Calculated properties

compound	system	theory	remark	Cu–Ge distance to the 4 nearest Ge neighbors [angstrom]	radial force constant kr between Cu and each of its 4 nearest Ge neighbours [eV/Å²]
Ge	Cu_{Ge}, charge -3	DFT-HSE06	from a small supercell, whose images affect the defect strongly	2.29	6.6